Relaxed structures from a DFT study of interstitial O near the interface of orthorhombic HfO2(100) on amorphous SiO2

They can include metastable forms and reference structures, such as a clean host or a free molecule. Learned potentials proposed many of the starting structures, and made any amorphous part.

A periodic cell (Hf50O175Si37, charge -1, net moment 1 μB), relaxed in r2SCAN:
262
Lattice="11.2608 0 0 0.0512 11.2991 0 0 0 25.829" pbc="T T T"
O 9.646 7.98 0.002
O 11.168 10.221 0.017
O 6.713 1.078 0.122
O 2.871 6.018 0.155
O 4.928 7.643 0.208
O 9.28 1.912 0.293
O 0.345 6.769 0.315
O 7.236 8.844 0.259
O 4.857 4.144 0.401
O 2.453 10.922 0.384
Hf 2.404 1.842 0.946
Hf 9.081 4.119 0.949
Hf 1.093 4.967 0.969
Hf 3.55 9.305 1.103
Hf 11.261 8.58 1.181
Hf 6.814 10.693 1.246
Hf 5.877 2.796 1.34
Hf 4.62 5.873 1.283
Hf 10.433 0.612 1.427
Hf 8.201 7.382 1.399
O 8.765 10.701 1.727
O 4.229 1.592 1.766
O 10.875 3.683 1.829
O 6.561 6.18 1.852
O 1.86 8.416 1.886
O 0.963 1.083 2.434
O 7.677 3.316 2.398
O 2.023 3.388 2.43
O 5.331 10.042 2.388
O 9.905 7.897 2.545
O 3.214 5.558 2.647
O 8.868 5.587 2.559
O 4.16 7.869 2.637
O 6.469 1.011 2.698
O 11.006 10.19 2.657
O 0.729 6.099 2.929
O 5.296 3.993 3.011
O 7.492 8.619 2.984
O 3.034 10.659 3.001
O 9.777 1.615 3.094
Hf 4.611 0.509 3.598
Hf 0.274 2.835 3.607
Hf 7.043 5.094 3.633
Hf 2.431 7.291 3.615
Hf 9.255 9.651 3.706
Hf 7.927 1.807 3.997
Hf 3.428 4.054 4.012
Hf 10.28 6.274 4.013
Hf 5.646 8.55 3.957
Hf 1.277 10.828 3.969
O 3.496 1.956 4.441
O 10.309 4.214 4.491
O 5.807 6.489 4.456
O 1.258 8.739 4.486
O 8.07 11.046 4.5
O 0.519 1.276 4.994
O 7.272 3.551 5.02
O 9.535 8.066 5.035
O 5.054 10.312 5.006
O 2.745 5.798 5.104
O 1.684 3.527 5.211
O 8.445 5.794 5.184
O 3.928 8.047 5.227
O 10.688 10.321 5.224
O 6.151 1.289 5.276
O 9.136 2.013 5.707
O 4.658 4.24 5.706
O 0.19 6.498 5.711
O 6.922 8.779 5.666
O 2.475 11.038 5.697
Hf 2.309 1.789 6.274
Hf 9.08 4.06 6.271
Hf 4.559 6.322 6.268
Hf 0.086 8.59 6.254
Hf 6.833 10.852 6.259
Hf 10.333 0.623 6.576
Hf 5.837 2.862 6.638
Hf 8.09 7.388 6.58
Hf 3.655 9.642 6.605
Hf 1.377 5.101 6.666
O 10.915 3.945 7.126
O 6.403 6.184 7.081
O 1.927 8.534 7.123
O 8.648 10.764 7.13
O 4.12 1.718 7.179
O 0.853 1.102 7.547
O 7.612 3.414 7.649
O 9.877 7.914 7.609
O 5.418 10.192 7.643
O 3.167 5.633 7.679
O 8.758 5.652 7.809
O 4.284 7.931 7.814
O 10.998 10.158 7.78
O 6.516 1.133 7.903
O 1.992 3.369 7.945
O 9.754 1.733 8.298
O 0.785 6.248 8.322
O 7.508 8.504 8.295
O 5.242 3.913 8.407
O 3.098 10.77 8.361
Hf 9.192 9.689 8.848
Hf 0.159 2.855 8.924
Hf 6.929 5.188 8.891
Hf 2.526 7.39 8.863
Hf 4.766 0.639 8.955
Hf 1.241 10.756 9.108
Hf 10.19 6.4 9.158
Hf 7.917 1.914 9.294
Hf 5.686 8.668 9.277
Hf 3.455 3.996 9.397
O 1.203 8.695 9.629
O 5.698 6.578 9.68
O 10.354 4.38 9.754
O 8.285 11.205 9.922
O 0.689 1.211 10.044
O 3.558 1.933 10.013
O 2.73 5.801 10.247
O 9.569 8.135 10.214
O 7.332 3.686 10.283
O 10.687 10.331 10.312
O 5.121 10.426 10.252
O 8.38 5.956 10.37
O 3.864 8.167 10.483
O 6.226 1.418 10.575
O 1.636 3.509 10.65
O 9.368 2.204 10.826
O 7.024 8.932 10.861
O 11.273 6.537 11.008
O 4.727 4.33 11.058
O 2.198 10.781 11.06
Hf 9.042 4.236 11.437
Hf 4.448 6.404 11.438
Hf 0.137 8.631 11.411
Hf 2.154 1.528 11.488
Hf 9.933 0.407 11.598
Hf 6.701 10.913 11.661
Hf 1.243 5.247 11.835
Hf 8.207 7.524 11.798
Hf 5.987 3.065 12.242
O 6.331 6.474 12.205
O 1.819 8.222 12.292
Hf 3.309 9.54 12.336
O 10.827 4 12.465
O 0.234 1.455 12.567
O 8.424 11.148 12.56
O 8.037 2.952 12.671
O 3.033 5.783 12.83
O 3.345 0.737 12.947
O 9.876 8.067 12.882
O 10.921 10.236 12.89
O 8.565 5.672 12.989
O 5.992 1.22 13.085
O 4.541 7.829 13.128
O 5.189 10.307 13.098
O 1.819 3.213 13.275
Si 0.208 2.844 13.37
O 7.265 8.496 13.371
O 4.338 3.172 13.473
Si 6.065 7.47 13.541
Si 4.727 0.46 13.764
O 0.813 5.819 13.764
O 6.699 4.067 13.901
Si 10.302 9.203 13.99
O 2.699 9.809 14.228
Si 7.618 5.33 14.298
Si 2.293 6.072 14.314
Si 3.072 3.413 14.378
O 10.916 2.668 14.832
O 6.497 6.471 14.759
O 0.302 8.666 14.834
O 9.173 9.567 15.099
O 2.888 4.814 15.155
O 2.537 7.371 15.223
Si 1.87 8.854 15.202
O 4.72 0.652 15.393
O 2.776 2.286 15.512
O 8.603 5.141 15.564
O 0.415 0.302 15.941
Si 11.013 1.753 16.155
Si 4.061 1.8 16.358
O 4.993 3.142 16.511
O 9.477 1.501 16.596
O 9.539 7.412 16.562
Si 9.182 8.991 16.625
O 1.777 9.473 16.723
Si 9.397 5.826 16.784
O 10.783 5.022 17.039
Si 0.582 10.482 17.13
O 7.465 3.07 17.236
O 0.533 2.631 17.267
O 7.742 9.197 17.403
O 10.396 9.762 17.391
Si 6.013 3.587 17.684
Si 8.642 2.151 17.808
O 3.684 1.362 17.883
Si 11.031 3.799 18.086
O 6.104 5.162 18.089
O 8.668 5.582 18.194
O 0.876 0.014 18.484
O 7.971 0.958 18.655
O 9.677 3.077 18.658
Si 7.035 8.929 18.864
O 5.552 2.785 19.012
Si 7.311 5.813 18.993
O 7.247 7.389 19.248
O 5.422 9.088 19.162
Si 4.268 1.861 19.328
O 0.65 4.294 19.324
O 1.235 6.885 19.657
Si 8.399 0.094 19.945
O 7.77 9.933 19.903
Si 0.321 10.945 19.935
O 10.032 11.284 20.006
O 4.774 0.579 20.148
O 0.514 9.361 20.052
Si 1.134 5.418 20.343
O 3.285 2.664 20.361
O 7.428 5.084 20.422
O 3.05 8.712 20.38
Si 1.513 8.22 20.54
Si 4.657 8.787 20.582
O 2.608 5.101 20.892
O 0.975 0.464 21.118
O 7.957 0.907 21.244
O 5.053 4.373 21.181
O 5.178 7.435 21.314
Si 3.545 3.91 21.402
O 0.163 5.502 21.641
Si 4.692 0.191 21.721
Si 6.548 4.626 21.689
O 5.022 9.911 21.696
O 1.047 7.925 22.067
O 3.256 0.48 22.331
O 7.186 3.267 22.258
Si 7.231 1.672 22.426
Si 1.683 0.684 22.536
O 5.752 1.044 22.591
O 6.465 5.773 22.832
Si 0.438 6.604 22.806
Si 5.44 7.032 22.867
O 3.361 3.683 23.002
O 1.377 2.158 23.133
O 4.055 6.707 23.613
O 1.249 10.89 23.639
O 10.339 6.757 23.655
O 6.156 8.23 23.715
O 8.12 1.42 23.758
O 1.601 6.202 23.835
Si 2.506 2.859 24.114
Si 2.801 6.962 24.643
O 3.31 1.737 24.93
O 2.629 8.488 25.141
Si 10.144 6.431 25.248
Si 5.86 8.681 25.223
Si 1.155 11.066 25.228
Si 7.915 1.928 25.253
O 1.878 3.582 25.479
O 10.642 4.785 25.5
O 7.417 3.426 25.599
O 5.191 10.107 25.606
O 0.591 1.235 25.741
O 8.598 5.887 25.789

A periodic cell (Hf50O175Si37, charge -2), relaxed in r2SCAN:
262
Lattice="11.2608 0 0 0.0512 11.2991 0 0 0 25.829" pbc="T T T"
O 9.658 7.96 0.005
O 11.183 10.197 0.013
O 6.739 1.048 0.103
O 2.877 6.002 0.139
O 4.932 7.627 0.197
O 7.246 8.823 0.249
O 9.303 1.889 0.275
O 0.362 6.754 0.306
O 4.871 4.129 0.39
O 2.469 10.911 0.378
Hf 9.102 4.097 0.949
Hf 2.414 1.824 0.954
Hf 1.11 4.962 1.003
Hf 3.563 9.301 1.129
Hf 11.279 8.56 1.184
Hf 5.889 2.778 1.331
Hf 4.63 5.859 1.277
Hf 6.835 10.674 1.252
Hf 10.449 0.591 1.428
Hf 8.213 7.359 1.4
O 8.785 10.68 1.714
O 4.244 1.573 1.76
O 10.896 3.659 1.829
O 6.575 6.153 1.839
O 1.877 8.395 1.887
O 0.985 1.052 2.429
O 7.693 3.292 2.384
O 2.038 3.356 2.44
O 5.351 10.019 2.397
O 8.886 5.562 2.549
O 9.924 7.87 2.539
O 3.216 5.527 2.627
O 4.18 7.838 2.626
O 6.483 0.989 2.676
O 11.023 10.168 2.653
O 0.747 6.074 2.915
O 5.312 3.966 3
O 7.509 8.601 2.965
O 3.057 10.63 2.99
O 9.795 1.596 3.075
Hf 4.639 0.491 3.606
Hf 0.296 2.801 3.618
Hf 7.067 5.064 3.629
Hf 2.458 7.272 3.626
Hf 9.277 9.622 3.707
Hf 7.943 1.786 3.987
Hf 3.449 4.023 4.012
Hf 10.305 6.243 4.018
Hf 5.665 8.531 3.962
Hf 1.3 10.8 3.976
O 3.514 1.927 4.44
O 5.832 6.465 4.436
O 10.342 4.183 4.484
O 1.28 8.719 4.477
O 8.082 11.021 4.479
O 0.537 1.244 4.991
O 7.289 3.52 5.006
O 9.559 8.032 5.016
O 5.073 10.295 5.022
O 2.778 5.769 5.09
O 6.157 1.27 5.24
O 1.714 3.494 5.22
O 8.479 5.742 5.165
O 3.941 8.029 5.204
O 10.709 10.287 5.213
O 6.943 8.753 5.637
O 9.157 1.97 5.664
O 4.673 4.204 5.699
O 0.238 6.478 5.688
O 2.506 11.014 5.69
Hf 2.341 1.76 6.3
Hf 9.109 4.007 6.274
Hf 4.594 6.3 6.254
Hf 0.105 8.57 6.267
Hf 6.863 10.841 6.25
Hf 10.352 0.581 6.587
Hf 5.847 2.828 6.645
Hf 8.12 7.347 6.552
Hf 3.691 9.635 6.624
Hf 1.419 5.076 6.669
O 6.433 6.114 7.041
O 10.953 3.965 7.113
O 1.962 8.536 7.116
O 8.667 10.696 7.108
O 4.15 1.676 7.206
O 0.885 1.051 7.534
O 7.613 3.409 7.634
O 9.903 7.872 7.57
O 3.214 5.611 7.67
O 5.482 10.169 7.692
O 6.571 1.108 7.836
O 8.8 5.616 7.792
O 4.352 7.905 7.756
O 11.002 10.125 7.79
O 2.008 3.354 7.975
O 9.764 1.824 8.167
O 7.513 8.399 8.214
O 0.84 6.253 8.293
O 5.26 3.886 8.428
O 3.144 10.71 8.379
Hf 2.589 7.374 8.839
Hf 0.104 2.851 8.928
Hf 6.973 5.173 8.874
Hf 9.124 9.637 8.893
Hf 4.871 0.586 9.02
Hf 10.258 6.373 9.123
Hf 1.264 10.702 9.097
Hf 7.936 1.928 9.293
Hf 5.714 8.651 9.267
Hf 3.488 3.964 9.413
O 1.269 8.658 9.644
O 5.755 6.557 9.664
O 8.56 0.046 9.799
O 10.437 4.434 9.753
O 0.677 1.184 10.003
O 3.612 1.916 10.015
O 2.758 5.778 10.249
O 9.685 8.078 10.162
O 7.329 3.693 10.296
O 10.761 10.262 10.339
O 6.309 1.25 10.423
O 8.409 5.97 10.351
O 3.902 8.097 10.355
O 5.132 10.339 10.379
O 7.36 9.132 10.553
O 9.516 2.301 10.694
O 1.675 3.496 10.684
O 0.096 6.553 11.027
O 2.206 10.8 11.056
O 4.741 4.373 11.151
Hf 2.141 1.533 11.423
Hf 4.453 6.46 11.427
Hf 0.212 8.633 11.427
Hf 9.978 0.462 11.479
Hf 9.041 4.239 11.478
Hf 8.268 7.6 11.649
Hf 1.289 5.247 11.838
Hf 6.659 10.856 11.865
O 6.336 6.871 12.108
Hf 6.099 3.295 12.404
O 1.867 8.35 12.379
O 8.387 0.078 12.469
O 0.265 1.509 12.523
O 10.851 4.053 12.483
Hf 3.257 9.783 12.573
O 8.022 3.172 12.723
O 3.077 5.878 12.847
O 9.826 8.144 12.846
O 10.891 10.31 12.915
O 3.214 0.753 12.976
O 6.019 1.363 12.992
O 8.486 5.836 12.962
O 7.137 9.028 13.012
O 4.497 8.08 13.098
O 1.839 3.271 13.328
O 5.111 10.583 13.296
Si 0.226 2.872 13.355
Si 6.068 7.903 13.406
O 4.338 2.841 13.747
Si 4.662 0.879 13.783
O 0.85 5.847 13.771
O 6.242 4.657 13.862
Si 10.249 9.268 13.971
Si 7.457 5.639 14.233
Si 2.32 6.126 14.319
O 2.57 9.929 14.422
Si 3.024 3.402 14.489
O 6.682 7.063 14.652
O 10.912 2.669 14.805
O 0.206 8.673 14.851
O 2.964 4.869 15.141
O 9.075 9.57 15.069
O 2.492 7.418 15.264
Si 1.756 8.87 15.286
O 4.691 0.83 15.447
O 8.346 5.268 15.549
O 2.646 2.357 15.676
O 0.316 0.305 15.966
Si 10.943 1.776 16.136
O 9.387 1.579 16.538
Si 3.979 1.877 16.464
O 4.852 3.257 16.646
O 9.465 7.44 16.573
Si 9.069 9.009 16.602
Si 9.251 5.855 16.742
O 1.599 9.433 16.828
O 10.617 4.995 16.934
O 7.367 3.099 17.245
Si 0.44 10.502 17.17
O 0.437 2.653 17.27
O 7.625 9.195 17.383
O 10.233 9.819 17.406
Si 8.565 2.183 17.78
Si 5.946 3.644 17.759
O 3.658 1.372 17.979
Si 10.917 3.836 18.042
O 6.042 5.214 18.171
O 8.6 5.61 18.197
O 0.724 0.069 18.505
O 7.956 0.949 18.614
O 9.586 3.104 18.652
Si 6.968 8.947 18.865
Si 7.276 5.85 19.044
O 5.548 2.811 19.091
O 5.357 9.087 19.169
O 0.545 4.385 19.253
O 7.229 7.426 19.303
Si 4.272 1.873 19.404
O 1.202 6.925 19.655
Si 8.331 0.123 19.942
O 7.699 9.966 19.888
Si 0.245 10.979 19.976
O 0.476 9.397 20.059
O 9.955 11.288 20.125
O 4.808 0.595 20.209
Si 1.075 5.448 20.314
O 3.278 2.66 20.431
O 3.008 8.736 20.413
O 7.411 5.099 20.461
Si 1.468 8.251 20.551
Si 4.615 8.791 20.601
O 2.542 5.085 20.853
O 0.942 0.496 21.132
O 7.83 0.973 21.195
O 5 4.455 21.198
O 5.148 7.437 21.315
Si 3.506 3.946 21.427
O 0.123 5.523 21.624
Si 6.503 4.652 21.716
O 4.998 9.902 21.721
Si 4.681 0.181 21.772
O 0.99 7.947 22.07
O 3.229 0.473 22.332
O 7.086 3.277 22.297
Si 7.178 1.684 22.45
Si 1.662 0.697 22.549
O 5.727 1.012 22.68
Si 0.413 6.609 22.804
O 6.451 5.799 22.855
Si 5.42 7.052 22.874
O 3.327 3.728 23.025
O 1.37 2.171 23.145
O 4.034 6.721 23.605
O 1.235 10.889 23.637
O 8.135 1.432 23.731
O 10.321 6.738 23.66
O 6.14 8.254 23.707
O 1.593 6.211 23.811
Si 2.5 2.865 24.134
Si 2.786 6.963 24.645
O 3.316 1.734 24.92
O 2.617 8.487 25.144
Si 7.936 1.909 25.244
Si 5.861 8.676 25.229
Si 1.167 11.047 25.232
Si 10.154 6.41 25.257
O 1.884 3.569 25.505
O 10.661 4.771 25.506
O 7.434 3.404 25.592
O 5.195 10.099 25.622
O 0.604 1.217 25.739
O 8.609 5.862 25.785

A periodic cell (Hf50O175Si37), relaxed in r2SCAN:
262
Lattice="11.2608 0 0 0.0512 11.2991 0 0 0 25.829" pbc="T T T"
O 9.633 7.984 0.005
O 11.152 10.232 0.028
O 6.693 1.083 0.131
O 2.861 6.021 0.171
O 4.923 7.645 0.217
O 9.26 1.909 0.298
O 0.326 6.767 0.329
O 7.225 8.847 0.268
O 4.844 4.144 0.421
O 2.438 10.922 0.389
Hf 2.397 1.845 0.943
Hf 9.064 4.12 0.946
Hf 1.078 4.957 0.946
Hf 3.536 9.298 1.086
Hf 11.243 8.585 1.183
Hf 6.796 10.696 1.246
Hf 5.869 2.793 1.349
Hf 4.609 5.877 1.288
Hf 10.417 0.616 1.431
Hf 8.189 7.386 1.401
O 8.748 10.704 1.741
O 4.217 1.593 1.78
O 10.856 3.685 1.836
O 6.548 6.182 1.868
O 1.843 8.421 1.889
O 7.666 3.321 2.413
O 2.01 3.399 2.425
O 5.314 10.053 2.394
O 0.943 1.092 2.451
O 8.855 5.588 2.568
O 4.145 7.881 2.642
O 9.888 7.903 2.551
O 6.461 1.016 2.709
O 3.218 5.568 2.668
O 10.99 10.194 2.668
O 0.717 6.101 2.947
O 5.287 3.982 3.035
O 7.476 8.62 2.999
O 3.012 10.667 3.025
O 9.761 1.615 3.115
Hf 4.592 0.514 3.598
Hf 0.258 2.841 3.604
Hf 7.027 5.097 3.636
Hf 2.409 7.298 3.61
Hf 9.234 9.66 3.706
Hf 7.912 1.809 4.006
Hf 3.412 4.056 4.012
Hf 10.261 6.279 4.008
Hf 5.626 8.557 3.957
Hf 1.255 10.835 3.974
O 3.46 1.954 4.449
O 10.287 4.213 4.511
O 5.789 6.491 4.472
O 1.233 8.743 4.497
O 8.049 11.05 4.514
O 0.494 1.287 5.025
O 7.26 3.556 5.048
O 9.518 8.076 5.043
O 5.03 10.315 5.012
O 2.722 5.805 5.116
O 1.656 3.538 5.208
O 8.424 5.805 5.193
O 3.913 8.047 5.237
O 10.662 10.338 5.245
O 6.129 1.295 5.28
O 4.637 4.243 5.719
O 0.15 6.501 5.73
O 6.902 8.784 5.687
O 2.432 11.038 5.723
O 9.106 2.01 5.755
Hf 2.275 1.795 6.262
Hf 9.062 4.069 6.273
Hf 4.546 6.32 6.263
Hf 0.058 8.6 6.258
Hf 6.812 10.856 6.259
Hf 10.312 0.625 6.601
Hf 5.832 2.867 6.637
Hf 1.347 5.113 6.649
Hf 8.078 7.397 6.58
Hf 3.619 9.633 6.598
O 6.389 6.188 7.1
O 1.902 8.494 7.116
O 8.631 10.767 7.143
O 4.097 1.724 7.155
O 10.885 3.939 7.16
O 0.826 1.13 7.613
O 9.853 7.928 7.628
O 5.38 10.193 7.633
O 7.607 3.414 7.699
O 3.141 5.631 7.683
O 8.743 5.654 7.811
O 4.257 7.933 7.837
O 10.992 10.171 7.806
O 6.482 1.148 7.902
O 1.971 3.374 7.906
O 0.759 6.232 8.345
O 7.488 8.5 8.333
O 9.729 1.708 8.406
O 5.235 3.924 8.412
O 3.041 10.759 8.366
Hf 4.702 0.638 8.895
Hf 0.173 2.866 8.933
Hf 6.923 5.183 8.886
Hf 2.487 7.404 8.861
Hf 9.17 9.71 8.873
Hf 10.159 6.395 9.164
Hf 1.19 10.799 9.154
Hf 7.893 1.894 9.308
Hf 3.406 4.032 9.314
Hf 5.677 8.652 9.266
O 1.203 8.747 9.64
O 5.672 6.558 9.668
O 10.269 4.321 9.8
O 3.482 1.944 9.909
O 8.078 11.167 9.869
O 0.567 1.224 10.168
O 2.715 5.817 10.238
O 9.546 8.13 10.212
O 5.106 10.425 10.219
O 10.614 10.354 10.349
O 7.269 3.683 10.391
O 8.372 5.935 10.375
O 3.868 8.156 10.506
O 6.093 1.462 10.551
O 1.598 3.534 10.596
O 4.614 4.266 11.036
O 11.242 6.527 11.002
O 6.952 8.914 10.963
O 9.126 2.169 11.056
O 2.267 10.835 11.113
Hf 4.448 6.37 11.417
Hf 0.101 8.638 11.407
Hf 2.217 1.576 11.488
Hf 9.015 4.239 11.465
Hf 6.636 10.943 11.546
Hf 10.13 0.522 11.746
Hf 1.24 5.267 11.833
Hf 8.206 7.521 11.829
Hf 5.904 3.045 12.082
O 6.362 6.307 12.138
O 1.81 8.18 12.254
Hf 3.327 9.444 12.265
O 10.837 3.946 12.484
O 8.485 10.865 12.516
O 0.438 1.485 12.697
O 3.021 5.797 12.81
O 3.543 1.087 12.905
O 9.871 8.147 12.864
O 11.055 10.226 12.889
O 8.78 5.77 12.953
O 5.154 10.355 13.013
O 6.147 1.227 13.053
O 4.616 7.71 13.139
O 1.956 3.34 13.239
O 7.484 3.768 13.188
O 8.95 0.641 13.4
Si 0.355 2.91 13.439
O 7.284 8.209 13.539
O 4.61 3.445 13.595
Si 6.09 7.172 13.556
Si 4.828 0.515 13.728
O 0.816 5.827 13.77
Si 10.35 9.243 13.993
Si 7.826 5.113 14.119
O 2.718 9.857 14.131
Si 2.3 6.115 14.304
Si 3.217 3.529 14.369
O 6.479 5.949 14.596
O 0.342 8.674 14.826
O 11.062 2.741 14.894
O 9.211 9.575 15.094
O 2.934 4.897 15.17
O 2.587 7.435 15.16
Si 1.914 8.913 15.151
O 4.794 0.684 15.353
O 2.875 2.346 15.429
O 8.719 4.962 15.453
O 0.414 0.302 15.95
Si 11.058 1.768 16.185
Si 4.115 1.825 16.325
O 9.52 7.337 16.424
O 5.045 3.162 16.499
O 9.504 1.569 16.579
Si 9.222 8.929 16.593
Si 9.414 5.751 16.699
O 1.853 9.524 16.669
O 10.807 4.995 17.043
Si 0.613 10.46 17.119
O 0.58 2.605 17.33
O 7.486 3.098 17.259
O 7.797 9.138 17.395
O 10.463 9.66 17.366
Si 6.029 3.596 17.708
O 3.69 1.384 17.833
Si 8.669 2.175 17.816
Si 11.065 3.791 18.113
O 6.081 5.168 18.122
O 8.622 5.558 18.079
O 0.953 11.273 18.48
O 8.001 0.964 18.639
O 9.7 3.089 18.683
Si 7.079 8.905 18.86
O 5.56 2.756 19.007
Si 7.331 5.806 18.978
O 5.462 9.046 19.145
Si 4.256 1.852 19.302
O 0.683 4.304 19.339
O 7.316 7.376 19.277
O 1.272 6.89 19.672
Si 8.422 0.098 19.93
O 7.789 9.94 19.881
Si 0.341 10.932 19.936
O 10.055 11.28 19.979
O 4.718 0.545 20.106
O 0.525 9.351 20.085
O 3.293 2.666 20.346
O 7.471 5.061 20.399
Si 1.166 5.426 20.36
O 3.076 8.73 20.377
Si 1.546 8.223 20.557
Si 4.686 8.78 20.569
O 2.636 5.103 20.916
O 0.99 0.466 21.112
O 7.988 0.904 21.237
O 5.086 4.355 21.167
O 5.178 7.425 21.315
Si 3.575 3.902 21.397
O 0.18 5.509 21.648
Si 4.693 0.18 21.688
Si 6.582 4.622 21.671
O 5.073 9.91 21.671
O 1.096 7.918 22.09
O 3.266 0.438 22.341
O 7.226 3.27 22.253
Si 7.241 1.674 22.404
Si 1.695 0.673 22.533
O 5.748 1.072 22.525
O 6.485 5.77 22.814
Si 0.453 6.606 22.815
Si 5.447 7.018 22.864
O 3.397 3.665 22.999
O 1.402 2.15 23.13
O 4.067 6.687 23.625
O 1.237 10.894 23.644
O 10.35 6.767 23.66
O 6.156 8.218 23.721
O 8.093 1.405 23.761
O 1.601 6.185 23.857
Si 2.526 2.854 24.107
Si 2.807 6.95 24.644
O 3.319 1.739 24.946
O 2.631 8.479 25.142
Si 10.134 6.435 25.247
Si 5.854 8.679 25.222
Si 1.14 11.073 25.23
Si 7.896 1.926 25.25
O 1.879 3.582 25.467
O 10.627 4.782 25.497
O 7.403 3.426 25.607
O 5.181 10.104 25.606
O 0.581 1.242 25.753
O 8.588 5.891 25.795
